Calculated properties

Compound & Symmetry & System & Method & ¹³C Fermi contact term a [MHz] & Anisotropic ¹³C HFC A_aniso (A∥ = A_iso + 2A_aniso) [MHz] & Voronoi spin population of the atom [electrons] \\
\hline
C & Fd-3m & Mg on C's site next to O on C's site, charge +2, spin 1, about C3v symmetry, nucleus: C with 4 C at 1.53 to 1.54 Å, 3.71 Å from the atom with the most spin, mean of 6 alike & PBEsol on HSE06 geometries & 2.11 & 0.89 & 0.011 \\
3C-SiC & F-43m & Ag on Si's site, 3C polytype, charge 0, spin 3/2, about Td symmetry, nucleus: C with 4 Si at 1.88 to 1.89 Å, 4.78 Å from the atom with the most spin, mean of 12 alike & PBEsol on HSE06 geometries & 4.65 & 1.51 & 0.041 \\